* gas-phase ligand transfer Cu(iPr-amd) + TiCl4 → CuCl + Ti(iPr-amd)Cl3, iPr-amd: N,N'-diisopropylacetamidinate: PBE0-D3(BJ)//ωB97X-D3(BJ) (remark: not checked against measurements) ΔH of reaction at 298 K -77.7 kJ/mol
* gas-phase conversion of Al(C2H5)2(NH2) to Al(C2H5)(NH2)2 via protonolysis by NH3 with release of C2H6: ωB97M-V//ωB97X-D3(BJ) ΔH of reaction at 298 K -98.0 kJ/mol, Gibbs free energy of reaction at 100 °C and 1 bar -102.2 kJ/mol, Gibbs free energy of reaction at 200 °C and 1 bar -103.9 kJ/mol, Gibbs free energy of reaction at 300 °C and 1 bar -105.6 kJ/mol, Gibbs free energy of reaction at 400 °C and 1 bar -107.4 kJ/mol
* gas-phase reaction Mo(N(CH3)2)4 + Si(NH2)4 → Mo(N(CH3)2)3(NH2) + Si(NH2)3(N(CH3)2), second reactant: a molecular model of an amino group; surface modeled: silicon nitride: ωB97M-V//ωB97X-D3(BJ) (remark: not checked against measurements) ΔH of reaction at 298 K 21.0 kJ/mol, Gibbs free energy of reaction at 100 °C and 1 bar 11.2 kJ/mol, Gibbs free energy of reaction at 200 °C and 1 bar 8.5 kJ/mol, Gibbs free energy of reaction at 300 °C and 1 bar 5.8 kJ/mol, Gibbs free energy of reaction at 400 °C and 1 bar 3.1 kJ/mol
* the gas-phase protolysis NbBr5 + CH3CH(CH3)OH → Nb(CH3CH(CH3)O)Br4 + HBr: ωB97M-V//ωB97X-D3(BJ) (remark: this method missed its lab check on transition metals' reaction enthalpies) ΔH of reaction at 298 K -55.0 kJ/mol, Gibbs free energy of reaction at 100 °C and 1 bar -46.8 kJ/mol, Gibbs free energy of reaction at 200 °C and 1 bar -44.0 kJ/mol, Gibbs free energy of reaction at 300 °C and 1 bar -41.0 kJ/mol, Gibbs free energy of reaction at 400 °C and 1 bar -38.1 kJ/mol